First-principles data

* (130) niobium-germanium surface (space group P42/n): r2SCAN meta-GGA work function 3.92 eV
* (40-1) W5Nb5Ta2 surface (space group C2/m): r2SCAN meta-GGA work function 4.44 eV
* (114) Mn2ThSi2 surface (space group I4/mmm): r2SCAN meta-GGA work function 4.00 eV
* (0001) β1-InMg3 surface: r²SCAN+rVV10 work function 3.80 eV
* (001) Rh2CaGe2 surface (space group I4/mmm): r2SCAN meta-GGA work function 2.23 eV
* (10-13) ZnIrTi surface (space group P63/mmc): r2SCAN meta-GGA work function 4.08 eV
* RuIr2Si2 (space group P-3m1), (10-12) surface: r2SCAN meta-GGA work function 5.00 eV
* (001) W2HfN surface (space group P4/nmm): r2SCAN meta-GGA work function 3.06 eV